| crystal | space group | case | method | remark | result |
|---|---|---|---|---|---|
| MnFeNi₂ | R3m | - | HSE06 | doubtful: it includes the strain energy of another functional's geometry | E_f 0.32 eV/atom |
| TiCo2NiSi2 | P21/m | neutral Ni vacancy, 24-atom cell, from the pure elements | r2SCAN | - | defect formation enthalpy ΔHf 1.57 eV |
| Al6B2N2AsP5 | P1 | - | r2SCAN | - | crystallographic density Dx 2.893 g/cm3; mean nearest-neighbor separation 1.989 Å; a-axis length 6.113 Å; b 7.057 Å; c-axis lattice parameter 7.141 Å; mean nearest-neighbour (NN) distance of phosphorus for a coordination number of 3 2.222 Å |
| Hf₂Zr₂C₃ | P1̄ | (001) slab, film thickness 11.2 Å | r2SCAN | - | average DOS within approximately ±0.2 eV of the Fermi level 0.619 states/eV per atom |
| HfSc₅Ru₈In₂ | P2/m | - | r2SCAN | - | crystallographic density Dx 9.140 g/cm3; mean nearest-neighbor separation 2.741 Å; a-axis length 7.816 Å; b 4.531 Å; c-axis lattice parameter 7.851 Å; angle β between the conventional lattice vectors a and c 109.6 ° |
| CoPdGe₄ | R3̄m | - | r2SCAN | - | average DOS within approximately ±0.4 eV of the Fermi level 0.346 states/eV per atom |
| Bi₂Sb₄Te₉ | P3m1 | Pb_{Sb} center (site 2 of 4), 1 in every 12 substituted | optB86b-vdW | doubtful: it includes the strain energy of another functional's geometry | ΔE_sub -0.17 eV |
| Pt₃Al | I4/mcm | W_{Al} center, 1 in every 8 substituted | r2SCAN | - | average DOS within approximately ±0.4 eV of the Fermi level 0.466 states/eV per atom |